Computed values

Au4Zn3Ga in I4/mmm, no. 139, Mössbauer signal from 197Au nuclei by r²SCAN => quadrupolar splitting for Au 0.32 mm/s, Vzz at the Au nucleus 2.84 ×10²¹ V/m², electric field gradient asymmetry η at the gold nucleus 0.54
AuInS2 in I-42m, no. 121, Mössbauer signal from 197Au nuclei by r2SCAN+rVV10 => quadrupolar splitting for Au -6.01 mm/s, Vzz at the Au nucleus -54.6 ×10²¹ V/m², electric field gradient asymmetry η at the gold nucleus 0.49
Cs4AgAuF in P21/m, no. 11, Mössbauer signal from 197Au nuclei by r²SCAN => quadrupolar splitting for Au -0.43 mm/s, Vzz at the Au nucleus -3.80 ×10²¹ V/m², electric field gradient asymmetry η at the gold nucleus 0.68
YAuSe2 in Ima2, 197Au Mössbauer spectrum by r²SCAN => quadrupolar splitting for Au -3.25 mm/s, Vzz at the Au nucleus -28.7 ×10²¹ V/m², electric field gradient asymmetry η at the gold nucleus 0.64
Pd12Au6Sn in R-3, 197Au Mössbauer spectrum by r²SCAN => quadrupolar splitting for Au -0.13 mm/s, Vzz at the Au nucleus -1.17 ×10²¹ V/m², electric field gradient asymmetry η at the gold nucleus 0.47
Y2AuS in Cmcm, 197Au Mössbauer spectrum by r²SCAN => quadrupolar splitting for Au -3.56 mm/s, Vzz at the Au nucleus -33.3 ×10²¹ V/m², electric field gradient asymmetry η at the gold nucleus 0.24
La2TaIr3 in R-3m, no. 166, Mössbauer signal from 193Ir nuclei by r²SCAN => quadrupolar splitting for Ir 2.92 mm/s, Vzz at the Ir nucleus 18.6 ×10²¹ V/m², electric field gradient asymmetry η at the iridium nucleus 0.33
AuAs2Te in P2/m, no. 10, Mössbauer signal from 197Au nuclei by r²SCAN => quadrupolar splitting for Au 0.71 mm/s, Vzz at the Au nucleus 6.41 ×10²¹ V/m², electric field gradient asymmetry η at the gold nucleus 0.50
K4Au6S5 in P-62c, no. 190, Mössbauer signal from 197Au nuclei by r2SCAN+rVV10 => quadrupolar splitting for Au -5.35 mm/s, Vzz at the Au nucleus -50.0 ×10²¹ V/m², electric field gradient asymmetry η at the gold nucleus 0.23
CaScAu2Ga2 in P-3m1, no. 164, Mössbauer signal from 197Au nuclei by r²SCAN => quadrupolar splitting for Au 3.49 mm/s, Vzz at the Au nucleus 32.9 ×10²¹ V/m², electric field gradient asymmetry η at the gold nucleus 0.00
C7H6AuCl3N2 in Cc, 197Au Mössbauer spectrum by r2SCAN+rVV10 => quadrupolar splitting for Au 0.83 mm/s, Vzz at the Au nucleus 7.60 ×10²¹ V/m², electric field gradient asymmetry η at the gold nucleus 0.46
Ca2IrAuC in P4/mmm, no. 123, Mössbauer signal from 193Ir nuclei by r²SCAN => quadrupolar splitting for Ir -14.32 mm/s, Vzz at the Ir nucleus -92.8 ×10²¹ V/m², electric field gradient asymmetry η at the iridium nucleus 0.00
FeCoNiIr in Pmmm, no. 47, Mössbauer signal from 193Ir nuclei by r²SCAN => quadrupolar splitting for Ir 0.62 mm/s, Vzz at the Ir nucleus 3.89 ×10²¹ V/m², electric field gradient asymmetry η at the iridium nucleus 0.47
Mn2RhIr in I4/mmm, no. 139, Mössbauer signal from 193Ir nuclei by r²SCAN => quadrupolar splitting for Ir 1.35 mm/s, Vzz at the Ir nucleus 8.75 ×10²¹ V/m², electric field gradient asymmetry η at the iridium nucleus 0.00
LiSrMgAu2 in I-4m2, 197Au Mössbauer spectrum by r²SCAN => quadrupolar splitting for Au -2.57 mm/s, Vzz at the Au nucleus -23.4 ×10²¹ V/m², electric field gradient asymmetry η at the gold nucleus 0.49
Ba2IrAuC in P4/mmm, 197Au Mössbauer spectrum by r²SCAN => quadrupolar splitting for Au -0.23 mm/s
RhIr4 in I4/m, no. 87, Mössbauer signal from 193Ir nuclei by r²SCAN => quadrupolar splitting for Ir -0.15 mm/s
Mg8RuIr2 in Immm, no. 71, Mössbauer signal from 193Ir nuclei by r²SCAN => quadrupolar splitting for Ir -2.64 mm/s, Vzz at the Ir nucleus -16.7 ×10²¹ V/m², electric field gradient asymmetry η at the iridium nucleus 0.38
Ag4Au4In in I4/mmm, no. 139, Mössbauer signal from 197Au nuclei by r²SCAN => quadrupolar splitting for Au -0.39 mm/s, Vzz at the Au nucleus -3.33 ×10²¹ V/m², electric field gradient asymmetry η at the gold nucleus 0.77
RhIrPd in Pmmn, no. 59, Mössbauer signal from 193Ir nuclei by r²SCAN => quadrupolar splitting for Ir -0.25 mm/s, Vzz at the Ir nucleus -1.63 ×10²¹ V/m², electric field gradient asymmetry η at the iridium nucleus 0.00
Ba2AuGe in Cmcm, 197Au Mössbauer spectrum by r²SCAN => quadrupolar splitting for Au 1.05 mm/s, Vzz at the Au nucleus 9.67 ×10²¹ V/m², electric field gradient asymmetry η at the gold nucleus 0.36
Ag5Au2Al in Pbam, no. 55, Mössbauer signal from 197Au nuclei by r²SCAN => quadrupolar splitting for Au -0.68 mm/s, Vzz at the Au nucleus -6.38 ×10²¹ V/m², electric field gradient asymmetry η at the gold nucleus 0.13
IrCl6F2 in P21/c, 193Ir Mössbauer spectrum by r2SCAN+rVV10 => quadrupolar splitting for Ir -3.97 mm/s, Vzz at the Ir nucleus -24.2 ×10²¹ V/m², electric field gradient asymmetry η at the iridium nucleus 0.62
Fr2NaAu2 in C2/c, no. 15, Mössbauer signal from 197Au nuclei by r²SCAN => quadrupolar splitting for Au -1.67 mm/s, Vzz at the Au nucleus -14.8 ×10²¹ V/m², electric field gradient asymmetry η at the gold nucleus 0.62
LaIrSe3 in Pnma, no. 62, Mössbauer signal from 193Ir nuclei by r²SCAN => quadrupolar splitting for Ir 1.47 mm/s, Vzz at the Ir nucleus 8.99 ×10²¹ V/m², electric field gradient asymmetry η at the iridium nucleus 0.62
La6Rh2IrN in R3, no. 146, Mössbauer signal from 193Ir nuclei by r²SCAN => quadrupolar splitting for Ir -1.62 mm/s, Vzz at the Ir nucleus -10.5 ×10²¹ V/m², electric field gradient asymmetry η at the iridium nucleus 0.00
MnIrPtAl in I-4m2, no. 119, Mössbauer signal from 193Ir nuclei by r²SCAN => quadrupolar splitting for Ir 2.44 mm/s, Vzz at the Ir nucleus 15.8 ×10²¹ V/m², electric field gradient asymmetry η at the iridium nucleus 0.00
IrAt3 in C2/m, no. 12, Mössbauer signal from 193Ir nuclei by r2SCAN+rVV10 => quadrupolar splitting for Ir 0.58 mm/s, Vzz at the Ir nucleus 3.75 ×10²¹ V/m², electric field gradient asymmetry η at the iridium nucleus 0.08
BaYAuSe3 in C2/m, no. 12, Mössbauer signal from 197Au nuclei by r2SCAN+rVV10 => quadrupolar splitting for Au 1.28 mm/s, Vzz at the Au nucleus 11.9 ×10²¹ V/m², electric field gradient asymmetry η at the gold nucleus 0.26
Hf6IrAl2 in P-62m, no. 189, Mössbauer signal from 193Ir nuclei by r²SCAN => quadrupolar splitting for Ir 7.81 mm/s, Vzz at the Ir nucleus 50.6 ×10²¹ V/m², electric field gradient asymmetry η at the iridium nucleus 0.00
Sc3IrSi3 in C2/m, no. 12, Mössbauer signal from 193Ir nuclei by r²SCAN => quadrupolar splitting for Ir 2.04 mm/s, Vzz at the Ir nucleus 12.1 ×10²¹ V/m², electric field gradient asymmetry η at the iridium nucleus 0.78
La6CoIrSn2 in C2/m, no. 12, Mössbauer signal from 193Ir nuclei by r²SCAN => quadrupolar splitting for Ir 2.24 mm/s, Vzz at the Ir nucleus 14.6 ×10²¹ V/m², electric field gradient asymmetry η at the iridium nucleus 0.03